Simulation summary

According to HSE06 on r²SCAN geometries, a Zn atom (bonded to 4 O at 1.87 to 2.02 Å) in amorphous InGaZnO4 of low density (5.53 g/cm³) (defect-free, quenched sample 1) (remark: such values missed their lab check; a learned potential made the glass) has a ⁶⁷Zn NMR quadrupolar coupling parameter C_Q of -19.8 MHz.
At the r2SCAN level, a Zn atom (bonded to 5 O at 1.97 to 2.24 Å) in amorphous oxide with a metal composition of In:Ga:Zn = 2:2:1 (pristine, quenched model 5) (remark: such values missed their lab check; a learned potential made the glass) shows a ⁶⁷Zn NMR quadrupolar coupling parameter C_Q of -12.8 MHz and an electric field gradient asymmetry parameter of 0.57.